| crystal | space group | system | theory | volume per atom [Å^3/atom] |
|---|---|---|---|---|
| InAlN2 | P3m1 | -1% biaxial strain in the (0001) plane | PET-OMat-S (machine-learned potential) | 13.1 |
| CuSn5O6 | Cm | - | MACE-MPA-0 (machine-learned potential) | 19.8 |